Compound; Symmetry; System; Method; Remark; CBM depth below vacuum [eV]
In2PbF4; #139; two-dimensional crystal, 1L; HSE06; -; 2.30
NbCoTe2; P3m1; sheet, 1 layer; rVV10; doubtful; 4.58